Simulation summary

compound  system  functional  remark  result
In on Ta's site in amorphous Ta50C25N25  mean over sites  PBEsol on r2SCAN geometries  not checked against measurements; a learned potential made the glass; only 1 site gave a value; sites were chosen for an easy hop of the host's atom  E_bind to an adjacent Ta vacancy (> 0 for attraction) 0.62 eV; vacancy exchange barrier with a neighboring Ta vacancy 0.19 eV; relative activation energy for vacancy hopping vs Ta (barrier difference less binding) -2.21 eV
Ta-site In in amorphous TaC  averaged over sites  r2SCAN meta-GGA  not checked against measurements; a learned potential made the glass; some hops differ from the host atom's; sites were chosen for an easy hop of the host's atom  E_bind to an adjacent Ta vacancy (> 0 for attraction) 0.72 eV